DFT results

Calculations on Na2SiN2 (space group C2/m, No. 12) with TASK yield a calculated band gap E_g of 1.20 eV.
Calculations on Se_N (next to 3 Mg and 2 Ta) in magnesium tantalum nitride (Mg2TaN3) (space group C2/c, No. 15) (1/24 substitution) with HLE16 yield a calculated largest spacing between adjacent energy levels near the Fermi level of 1.743 eV and a calculated electronic gap between occupied and empty levels of 0.000 eV.
Calculations on a (11-20) slab of cesium indium bismuth hydride (CsInBiH) (space group P3m1, No. 156) (7.1 Å thick film) with HSE06 yield a calculated band gap E_g of 1.46 eV.
With r2SCANh, we obtain for Al2BiSbO8 (space group Cmmm) a calculated electronic gap between occupied and empty levels of 1.869 eV.
With HSEsol, we obtain for neutral V_Ag in strontium silver germanide (Sr2AgGe2) (space group C2/m, No. 12) (30-site supercell) a density of states within about 0.4 eV of the Fermi energy of 0.361 states/eV per atom.
With PBEsol, we obtain for KNa3OBr2 (space group Immm, No. 71) a volumetric mass density of 2.752 g/cm3, an average nearest-neighbour interatomic distance of 2.472 Å, a unit-cell edge length a of 4.510 Å, a unit cell dimension b of 5.106 Å, a lattice parameter c of 14.88 Å and a mean nearest-neighbour (NN) separation for potassium of 2.553 Å.
Calculations on the Ni-Pd-Ag-Bi compound Ni2Pd4AgBi (space group P4/mmm, No. 123) with PET-OMat-S (machine-learned potential) yield a K_0 of 139 GPa.
Calculations on a (11-20) slab of Sc-Pt-Ni compound Sc4PtNi3 (space group R-3m, No. 166) (11.2 Å thick film) with MACE-MPA-0 (machine-learned potential) yield a surface energy of 1.13 J m-2.
With HSEsol, we obtain for the (100) surface of K2CdSbH (space group P21/m) (7.1 Å film) a calculated minimum direct energy gap of 1.254 eV.
Calculations on Mo_Ta in tantalum iron germanide (TaFeGe) (space group P63mc, No. 186) (1/12 substitution) with HSE06 yield a density of states within about 0.4 eV of the Fermi energy of 0.304 states/eV per atom, a spin polarization around the Fermi energy of -20.63 %, a total spin moment m_s of the cell of 23.06 Bohr magnetons and a maximum local spin moment of 2.530 Bohr magnetons.
With LDA, we obtain for neutral Si_i in beta-Si3N4 (28-site supercell) a calculated largest spacing between adjacent energy levels near the Fermi level of 1.819 eV and a calculated electronic gap between occupied and empty levels of 0.952 eV. Experimentally, undoped Si3N4 (amorphous) has a band gap of 5.0 eV (approximate value).
Calculations on Cu substituting for Ni (next to 3 Sb) in La2Ni2SbP (space group P-6m2) (1 in 8) with HSE06 (remark: doubtful: it includes the strain energy of another functional's geometry) yield a substitution energy of 0.36 eV.